We ran HSE06 on rhombohedral Ba3W2O9 in R-3m and found that its lattice parameter a is 5.733 angstrom, its unit-cell edge length c is 20.95 angstrom, its mass density is 7.719 g cm⁻³, its avg. NN distance rNN is 2.090 angstrom, its shortest Ba–neighbor distance in the first coordination shell is 2.783 angstrom and its longest Ba–neighbour distance in the first coordination sphere is 3.034 angstrom.